DFT results

Calculations on the reaction Ir(EtCp)(cod)* → Ir(cyclo[CCH2CH2CHCHCH2CH2CH])(EtCp)* + H* on Ir(211) precovered with 7.7 O per nm² (1.82 nm² cell, cod: 1,5-cyclooctadiene) with r2SCAN+rVV10//rev-vdW-DF2 (remark: the same calculation in rev-vdW-DF2 missed its lab check on clean surfaces' barriers; the barrier may be too high, as the path starts above the reactants' lowest state; the clean surface was searched harder than the layer; it binds differently on the clean surface) yield a change in apparent activation energy relative to the clean surface, both measured from the gas phase of 4.03 eV. With optB88-vdW//rev-vdW-DF2, we obtain for HCOOH* → HCO* + OH* on the Ru(0001) surface with 1.3 (Cp) nm⁻² preadsorbed (cell cross-section 1.59 nm^2) (remark: the same calculation in rev-vdW-DF2 missed its lab check on clean surfaces' barriers; the clean surface's cell may differ in width) a change in apparent activation energy relative to the clean surface, both measured from the gas phase of -0.06 eV. Calculations on the reaction Rh(hfac)(CO)2* + O* → Rh(hfac)(CO)* + CO2* on Rh(211) precovered with 5.6 O per nm² (1.78 nm² cell, hfac: hexafluoroacetylacetonate) with rev-vdW-DF2 (remark: this method missed its lab check on clean surfaces' barriers; the barrier may be too high, as the path starts above the reactants' lowest state; the clean surface's value is doubtful; the barrier may be too low, as DFT didn't follow the whole path; it binds differently on the clean surface; the clean surface's cell may differ in width) yield a change in apparent activation energy relative to the clean surface, both measured from the gas phase of 2.64 eV.